Computed values

r²SCAN gives an O atom (bonded to 2 In and 1 Ga; 3.62 Å from the defect) at an O vacancy holding two H (charge 0; as two H on metals; the missing O was bonded to 2 In, 1 Ga and 1 Zn; nearest metals Zn at 1.7 Å, Ga at 2.0 Å, In at 2.8 Å, In at 2.8 Å and In at 3.2 Å) in amorphous In-Ga-Zn oxide (In:Ga:Zn = 3:2:1) (remark: such values missed their lab check; a learned potential made the glass; includes a lasting rearrangement of the glass) a C_Q(¹⁷O) of 5.25 MHz and an EFG asymmetry parameter η of 0.54.
r²SCAN predicts that an O atom (bonded to 1 In and 3 Ga; 3.62 Å from the defect) at an O vacancy holding one H (charge -1; as H on metal; the missing O was bonded to 2 Ga; nearest metals Ga at 1.4 Å, Ga at 1.7 Å, Ga at 2.6 Å, In at 2.9 Å and In at 3.5 Å) in amorphous indium gallium oxide with an atomic In:Ga ratio of 1:2 (remark: such values missed their lab check; a learned potential made the glass; metals trap two of the electrons, and in HSE06 such forms are almost never as stable as charge +1) has a C_Q(¹⁷O) of 2.30 MHz and an EFG asymmetry parameter η of 0.44.